{"formula": "ordered Sn0.75Ge0.25O2", "sg": "No. 14", "xc": "r2SCAN", "mean atomic volume [Å³ per atom]": 11.3}
{"formula": "La3Pd2", "sg": "No. 148", "xc": "r2SCAN", "modulus of rigidity (G) [GPa]": 5, "elastic modulus (E) [GPa]": 16}
{"formula": "CaCdGe2N4", "sg": "No. 7", "xc": "r2SCAN+rVV10", "modulus of rigidity (G) [GPa]": 63, "elastic modulus (E) [GPa]": 165}
{"formula": "Ag2HgSiTe4", "sg": "No. 111", "xc": "r2SCAN+rVV10", "mean atomic volume [Å³ per atom]": 31.1}
{"formula": "Zn5Sn3P6Te2", "sg": "No. 217", "xc": "r2SCAN", "bulk modulus [GPa]": 67}
{"formula": "Sc5Ru3", "sg": "No. 193", "xc": "r2SCAN", "modulus of rigidity (G) [GPa]": 39, "elastic modulus (E) [GPa]": 104}
{"formula": "BaCu2Te2", "sg": "No. 139", "xc": "r2SCAN+rVV10", "total magnetic moment per atom [μB per atom]": 0.00}
{"formula": "Bi2PdO4", "sg": "P4/ncc", "xc": "r2SCAN", "modulus of rigidity (G) [GPa]": 22, "elastic modulus (E) [GPa]": 59}
{"formula": "Ca3AgAlAs2Se2", "sg": "Cc", "xc": "HSE06", "mean atomic volume [Å³ per atom]": 25.3}
{"formula": "Rh2SnAs", "sg": "Pmn21", "xc": "r2SCAN+rVV10", "total magnetic moment per atom [μB per atom]": 0.00}
{"formula": "ZnBeScAlO5", "sg": "No. 55", "xc": "r2SCAN", "bulk modulus [GPa]": 189}
{"formula": "KCu15InGa8Al7Te32", "sg": "P1", "case": "(10-1) surface", "xc": "r2SCAN", "remark": "may be polar", "surface formation energy [J m-2]": 0.35}